Computed values

At the HSE06 on r²SCAN geometries level, an O atom (neighbours Ga at 1.98 Å (which has 5 O), Zn at 2.03 Å (4 O), Zn at 2.07 Å (4 O), In at 2.17 Å (6 O); 2.48 Å from the defect) at interstitial H (charge 0; as H on metal; nearest metals Zn at 1.7 Å, Zn at 1.7 Å, Ga at 3.0 Å, Zn at 3.3 Å and In at 3.4 Å) in amorphous InGaZnO4 of low density (5.53 g/cm³) (remark: a learned potential made the glass; the structure isn't a minimum in HSE06; this form is never the stable one in HSE06) shows a s-projected atomic spin population (PAW sphere) of 0.005 electrons and a p-orbital spin population in the atom's PAW sphere of 0.097 electrons.

At the r2SCAN meta-GGA level, cubic silicon carbide (F-43m, no. 216) ([100] tensile deformation with full transverse and shear relaxation) shows a true stress at 30% tensile strain of 95.3 GPa, a true stress at 32.5% tensile strain of 97.8 GPa, a true stress at 35% tensile strain of 98.4 GPa, a true stress at 37.5% tensile strain of 96.9 GPa and a true stress at 40% tensile strain of 94.5 GPa.